Simulation summary

[r2SCAN meta-GGA] Fe(SO4)F (space group P4/n): shear modulus = 56 GPa, Young's modulus = 136 GPa
[r²SCAN+rVV10] ThRu2Si2 (space group I4/mmm, No. 139): shear modulus = 99 GPa, Young's modulus = 250 GPa
[r²SCAN+rVV10] Cs3Ga13As10 (space group Pm-3, No. 200): shear modulus = 38 GPa, Young's modulus = 94 GPa
[r²SCAN+U] KAg23YNi7F48 (space group P-1): shear modulus = 15 GPa, Young's modulus = 41 GPa
[r2SCAN meta-GGA] TaAg55Al8 (space group P4/mmm, No. 123): shear modulus = 30 GPa, Young's modulus = 83 GPa
[r2SCAN meta-GGA] VRu3 (space group P63/mmc): shear modulus = 117 GPa, Young's modulus = 309 GPa
[r2SCAN meta-GGA] NaRh2Au2In7 (space group Cmm2): shear modulus = 21 GPa, Young's modulus = 57 GPa
[r2SCAN meta-GGA] BaCa5YBi2AlO6 (space group Cmcm, No. 63): shear modulus = 29 GPa, Young's modulus = 73 GPa
[r2SCAN meta-GGA] Hf7AsO16 (space group P1, No. 1): shear modulus = 93 GPa, Young's modulus = 241 GPa
[r2SCAN meta-GGA] Ba3Th3Ni2Zn4Si6 (space group C2/m, No. 12): shear modulus = 45 GPa, Young's modulus = 112 GPa
[r2SCAN meta-GGA] Hf12N13 (space group R-3, No. 148): shear modulus = 171 GPa, Young's modulus = 423 GPa
[r2SCAN meta-GGA] LiCd2AlTe4 (space group I-4, No. 82): shear modulus = 15 GPa, Young's modulus = 38 GPa
[r²SCAN+rVV10] SbTe (space group Pm, No. 6): shear modulus = 14 GPa, Young's modulus = 36 GPa
[r2SCAN meta-GGA] sinoite (disilicon dinitride oxide): shear modulus = 102 GPa, Young's modulus = 244 GPa; vs measured: shear modulus = 100 GPa (ceramic, extrapolated to zero porosity, MgO additive, ultrasonic phase comparison), Young's modulus = 222 GPa (ceramic, hot pressed with 5 wt% MgO, 99% dense)
[r²SCAN+rVV10] wurtzite BeTe (space group P63mc): shear modulus = 43 GPa, Young's modulus = 104 GPa
[r²SCAN+U] Ce7Ni2O16 (space group Cmmm, No. 65): shear modulus = 74 GPa, Young's modulus = 196 GPa
[r²SCAN+rVV10] In (indium) (space group Cmcm, No. 63): shear modulus = 11 GPa, Young's modulus = 30 GPa; vs measured: In (I4/mmm): Young's modulus = 10.49 GPa (293 K, annealed); In (face-centred tetragonal, I4/mmm): shear modulus = 3.73 GPa
[r2SCAN meta-GGA] Co3VN4 (space group P-43m, No. 215): shear modulus = 57 GPa, Young's modulus = 154 GPa
[r²SCAN+rVV10] KPb2BiSe2S2 (space group C2/m): shear modulus = 23 GPa, Young's modulus = 56 GPa
[r²SCAN+rVV10] Bi3SbTe6 (space group R-3m, No. 166): shear modulus = 19 GPa, Young's modulus = 47 GPa
[r2SCAN meta-GGA] Sc2Ni (space group Fd-3m, No. 227): shear modulus = 31 GPa, Young's modulus = 84 GPa
[r²SCAN+U] Cr2Ti2O7 (space group P21/c): shear modulus = 104 GPa, Young's modulus = 268 GPa
[r²SCAN+rVV10] ZnGe2I6 (space group P-3m1): shear modulus = 9 GPa, Young's modulus = 24 GPa
[r2SCAN meta-GGA] LaOs2GeSi (space group I4mm, No. 107): shear modulus = 78 GPa, Young's modulus = 197 GPa